Calculated properties

Compound	Symmetry	Case	Method	Remark	Result
PbSn₄Se₅	I4/mmm, tetragonal	+2.4% biaxial strain in the (001) plane	PBEsol	-	strain normal to the (001) plane -0.381 %
ReBiO₄	Cmcm, orthorhombic	-3% uniaxial strain along [001], other dimensions held	PET-MAD-S 1.6 (machine-learned potential)	-	energy relative to the unstrained cell 8.844 meV/atom; uniaxial stress, positive in tension -7.433 GPa
tin(IV) oxide	P3₂21, trigonal	-	RPBE+D3	doubtful	hole mass (harmonic mean over directions) 3.954 m_e
Zr2TaNbN4	Pmm2	-	r2SCAN+rVV10	-	volume 11.3 Å³/atom